Simulation summary

1. Y3MnAl3SiGe [P-6, no. 174]: PBEsol mixing energy relative to Y3MnAl3Ge2 and Y3MnAl3Si2 in the P-62m structure 0.273 meV atom⁻¹